DFT results

harmonic transition-state theory on r2SCAN+rVV10//rev-vdW-DF2 run on surface reaction CH3CHCH2_ads → CH3CCH2_ads + H_ads on single-crystal Mo(110) (remark: the same calculation in rev-vdW-DF2 missed its lab check on barriers) finished: 200 °C forward rate constant, log10(k/s⁻¹) = 10.0, 300 °C forward rate constant, log10(k/s⁻¹) = 10.6, 400 °C forward rate constant, log10(k/s⁻¹) = 11.0, common logarithm of the rate constant of the back reaction in s⁻¹ per site, at 300 °C and unit coverages = 4.3, log10 of the reaction probability per incident gas molecule at 300 °C = 0.0
r2SCAN+rVV10 on rescaled rev-vdW-DF2 geometries run on one H atom replacing one Si atom 4.6 Å under the Si-terminated (111) face of NiSi2, H sits at the side of the vacancy, whose formation is included (remark: the same calculation in rev-vdW-DF2 missed its lab check on pure metals) finished: substitution energy (H taken from gaseous ½ H2, Si returned to solid Si) = 1.07 eV
harmonic transition-state theory on r2SCAN+rVV10//rev-vdW-DF2 run on fragmentation of adsorbed CH3NH2 into CH3 and NH2 adspecies on Si-terminated t-MoSi2(112) (remark: the same calculation in rev-vdW-DF2 missed its lab check on barriers) finished: 200 °C forward rate constant, log10(k/s⁻¹) = -5.5, 300 °C forward rate constant, log10(k/s⁻¹) = -2.3, 400 °C forward rate constant, log10(k/s⁻¹) = 0.0, common logarithm of the rate constant of the back reaction in s⁻¹ per site, at 300 °C and unit coverages = -15.5, log10 of the reaction probability per incident gas molecule at 300 °C = -7.3
r2SCAN meta-GGA run on a-In–Ga–Zn–O with cation ratio In:Ga:Zn = 1:3:6, O atom (bonded to 4 Zn; 3.78 Å from the defect) at interstitial H (charge +1; as a hydroxyl; nearest metals Zn at 2.4 Å, Zn at 2.5 Å, Zn at 2.7 Å, Ga at 2.9 Å and In at 2.9 Å) (remark: not checked against measurements; a learned potential made the glass; without the cell's charged background, about 0.2 eV higher per unit of positive charge; with the core hole its sign may differ) finished: initial-state O 1s core-level binding energy shift relative to the O average in the defect-free film = 0.07 eV, change in the atom's initial-state O 1s binding energy on introducing the defect = 0.10 eV
transition-state theory on optB88-vdW//r2SCAN+rVV10 run on amorphous SiO2 with 4.1 OH per nm², reaction O-[C6H15Si]* + Hf(NMe2)4 → O-Hf(NMe2)3* + [C6H15Si]NMe2 (Hf(NMe2)4 = tetrakis(dimethylamido)hafnium) at a full inhibitor layer of butyl(dimethylamino)dimethylsilane (bound by SiMe2(nBu)(NMe2) + H* → SiC6H15* + C2H7N; 2.1 per nm²), 1.45 nm² cell, gas at 10 Pa (remark: not checked against measurements; from a constrained structure, not a true saddle; one patch of a glass that a learned potential made; the separated products may be too high; the slab has a lower form; the true top may be higher; with estimated vibrations) finished: log10 of the net rate per site in s⁻¹ at 150 °C, ignoring competing reactions = -16.7, log10 of the net rate per site in s⁻¹ at 250 °C, ignoring competing reactions = -14.5, log10 of the net rate per site in s⁻¹ at 350 °C, ignoring competing reactions = -13.0
DFT (PBEsol) run on diffusion of Al along the Σ11 (113)[1-10] symmetric tilt GB in fcc Cu (remark: the same calculation in r2SCAN missed its lab check) finished: E_m(Al_Cu–V_Cu) along [1-10] = 0.38 eV, E_m(Al_Cu–V_Cu) along [33-2] = 0.87 eV, Al interstitial(cy) migration barrier along [1-10] = 0.79 eV, Al interstitial(cy) migration barrier along [33-2] = 0.90 eV
rev-vdW-DF2 run on outward diffusion of O at the Ru/Si-terminated CsCl-type RuSi(110) surface, O coverage 1.4 nm⁻², lowest-energy subsurface site (depth ≤ 2.15 Å) → lowest-energy adsorption site (remark: not checked against measurements) finished: overall activation barrier E_a (not ZPE-corrected) = 0.10 eV, change in the energy barrier on including zero-point energy = -0.02 eV, attempt frequency ν_0 (T = 300 °C) = 7.2e+12 s⁻¹
DFT-LDA run on lutetium-doped wurtzite AlN (4.17% of cation sites), no applied stress, one SQS realization with cell contents Al46Lu2N48, uniformly poled (one domain) (remark: the same calculation in r2SCAN+rVV10 missed its lab check) finished: piezoelectric tensor component d33 = 6.9 pm/V, piezoelectric tensor component d31 = -2.9 pm/V, piezoelectric tensor component d15 = -3.3 pm/V, thin-film piezoelectric coefficient d33,f along c, substrate-clamped = 4.97 pm/V
r2SCAN + T-matrix and Boltzmann transport run on MgO in Fm-3m, As on O's site, charge -1, no free-carrier scattering, 1e20 defects/cm³ (remark: this method missed its lab check on dopants that give free carriers; the defect's scattering is probably a little low) finished: phonon thermal conductivity at room temperature with defect-induced force-constant changes but no mass difference = 36.3 W/m·K
ωB97M-V//r2SCAN+rVV10 run on amorphous Si3N4 with 4.3 NH2 and 4.3 NH per nm², reaction NH2* + butanal → N=C4H8* + H2O, 1.16 nm² cell (remark: not checked against measurements; its edge-sharing tetrahedra may be unusually reactive; one patch of a glass that a learned potential made; the slab has a lower form) finished: ΔE_rxn (separated reactants → adsorbed products) = -0.48 eV, ΔE_r for non-interacting reactants going to non-interacting products = 0.07 eV, byproduct desorption energy, E_des = 0.55 eV
DD-RSH-CAM run on zircon-type HfSiO4, B atom occupying an O lattice site finished: B–Si nearest-neighbour bond length for charge -3 = 1.79 angstrom, off-center displacement of B (charge state -3) = 0.32 angstrom
r2SCAN+rVV10 run on Pca2₁ ZrO2 with Mg on 3.12% and Mo on 3.12% of the cation sites, no applied stress, random alloy modelled by one Zr30MgMoO64 SQS, single-domain, axis convention: 1 the longest axis, 3 parallel to P on the fluorite-referenced branch (remark: not checked against measurements) finished: piezoelectric coefficient e33 = -1.89 C/m², piezoelectric coefficient e31 = -2.42 C/m², piezoelectric coefficient e32 = -2.18 C/m², piezoelectric coefficient e15 = -0.35 C/m², piezoelectric coefficient e24 = 0.75 C/m²
transition-state theory on rev-vdW-DF2//r2SCAN+rVV10 run on silicon (100) surface, 2×1 dimer reconstruction, with one hydrogen atom on each dimer atom, bis(ethylcyclopentadienyl)ruthenium adsorbed on a full inhibitor layer of butylphosphonic acid (bound by BuPO3H2 + H* → PC4H10O3* + H2; 5.1 per nm²), less one molecule per cell,, 1.18 nm² surface unit cell (remark: not checked against measurements; with estimated vibrations) finished: E_a(molecular desorption, 250 °C) in the Arrhenius rate law = 0.56 eV, lg(k_des/s⁻¹), molecular desorption, T = 150 °C = 11.6, lg(k_des/s⁻¹), molecular desorption, T = 250 °C = 12.9
ωB97M-V/SMD//B3LYP-D4 run on aqueous cleavage of the Si-O bond of Si(OSiH3)2(SiH3)-OSiH3 (a cluster model of silicon's native oxide) by HF2⁻, 3 added explicit waters, c(etchant) = 1 mol/L, along the associative path (remark: this method missed its lab check) finished: gas-phase electronic energy component of the Gibbs free energy of activation at 25 °C = -80.8 kJ/mol, implicit solvation contribution to the free energy barrier at 25 °C = 57.7 kJ/mol, zero-point energy contribution to the Gibbs free energy of activation at 25 °C = 12.3 kJ/mol, thermal contribution to the activation enthalpy (excluding zero-point energy) at 25 °C = -2.2 kJ/mol, entropy correction (-TΔS) to the Gibbs activation energy at 25 °C = 64.3 kJ/mol
DFT (PBEsol) run on cubic Pt in Fm-3m, No. 225, free-standing (111) slab, 0.68 nm thick,, thickness of 3 atomic planes (remark: not checked against measurements) finished: E − E_bulk per atom at 0 K = 0.526 eV per atom, effective surface energy γ_eff at 0 K (excess energy per nominal area) = 1.90 J m-2
HSE06 on r2SCAN geometries run on amorphous In-Ga-Zn oxide (In:Ga:Zn = 5:1:6), O atom (bonded to 1 In, 1 Ga and 1 Zn; 2.70 Å from the defect) at an O vacancy holding one H (charge -1; as H on metal; the missing O was bonded to 1 In, 1 Ga and 2 Zn; nearest metals Zn at 1.9 Å, Ga at 1.9 Å, In at 2.2 Å, Zn at 2.3 Å and Zn at 3.4 Å) (remark: such values missed their lab check; a learned potential made the glass; it may ionize in a larger cell; metals trap two of the electrons, and in HSE06 such forms are almost never as stable as charge +1) finished: NQCC C_Q for ¹⁷O = 3.61 MHz
rev-vdW-DF2 run on H2O adsorbed on bare NiAl(110), coverage 1.08 per nm², intact (remark: the same calculation in r2SCAN+rVV10 missed its lab check) finished: adsorption energy E_ads (negative = exothermic) = -0.55 eV
LAK on r2SCAN geometries run on a-In–Ga–Zn–O with cation ratio In:Ga:Zn = 1:1:4, Ga atom (bonded to 4 O; 3.95 Å from the defect) at an O vacancy holding two H (charge +2; as one H on metal and a hydroxyl; the missing O was bonded to 2 Ga and 1 Zn; nearest metals Ga at 1.8 Å, Zn at 1.9 Å, Ga at 2.0 Å, Ga at 3.2 Å and Ga at 3.4 Å) (remark: such values missed their lab check; a learned potential made the glass) finished: ⁷¹Ga NMR quadrupolar coupling parameter C_Q = -25.8 MHz
r2SCAN+rVV10 + spin-orbit coupling run on CH2 on Se's site in free-standing monolayer 2H-WSe2 (remark: such values missed their lab check) finished: acceptor ionization energy (−1/0) = 1.67 eV, (−1/0) defect level below the bottom of the conduction band = -0.26 eV, defect level ε(0/-1) with respect to the vacuum level = -3.42 eV
LAK on r2SCAN geometries run on amorphous InGaZnO4 with a low mass density of 5.24 g cm⁻³, In atom (neighbours O at 2.05, 2.07, 2.11, 2.15 and 2.17 Å; nearest metal Zn at 3.05 Å; 3.72 Å from the defect) at interstitial H (charge 0; as H on metal; nearest metals Zn at 1.8 Å, In at 2.7 Å, In at 3.0 Å, Zn at 3.4 Å and Zn at 3.5 Å) (remark: a learned potential made the glass; the isotropic part lacks core polarization; this form is never the stable one in HSE06) finished: ¹¹⁵In Fermi contact hyperfine coupling = -40.8 MHz, ¹¹⁵In HFCC (smallest-magnitude principal component) = -40.1 MHz, ¹¹⁵In hyperfine interaction along the principal axis of second-strongest coupling = -40.6 MHz, principal value of A(¹¹⁵In) with the largest magnitude = -41.8 MHz
RPBE//rev-vdW-DF2 run on Ti(NH3)I3* → TiI3* + NH3* on N/Ti-terminated TiN(100) (remark: this method puts whole depositions too far uphill) finished: reaction energy for separately adsorbed reactants and products = 0.10 eV
r2SCAN + spin-orbit coupling + Boltzmann transport with a constant mean free path run on tetragonal LuRu2Si2 (lutetium ruthenium silicide) in I4/mmm, No. 139, DFT-r2SCAN optimised crystal structure (remark: not checked against measurements) finished: three-axis average of the transverse orbital MR at a field-mean free path product of 100 T nm = 0.36 %, three-axis average of the transverse orbital MR at a field-mean free path product of 1000 T nm = 16 %, orbital contribution to the longitudinal magnetoresistance at Bλ = 100 T nm, averaged over x, y and z = 0.15 %, orbital contribution to the longitudinal magnetoresistance at Bλ = 1000 T nm, averaged over x, y and z = 7.5 %
rev-vdW-DF2 run on SiI adsorbed on Si-terminated Mo3Si(110) (remark: this method missed its lab check) finished: ΔE_form with SiH4, HI and H2 gases as the energy reference = -1.60 eV
rev-vdW-DF2 run on bare monoclinic WO3(001), ordered monolayer of the amine C18H39N (R-NH2 → RNH2*, R = octadecyl) (remark: this kind of calculation missed its lab check) finished: packing density with the lower energy per molecule (1.84 vs. 3.69) = 3.69 molecules/nm²